{"compound": "TaWMo", "space_group": "Fmm2", "method": "RPBE", "density of states N(E) averaged over approximately E_F ± 0.2 eV [states/eV per atom]": 0.490, "⟨v_F⟩ [10⁵ m/s]": 7.418}
{"compound": "Ta2GaC MAX phase", "space_group": "P63/mmc", "method": "DFT (PBEsol)", "volume [Å³/atom]": 14}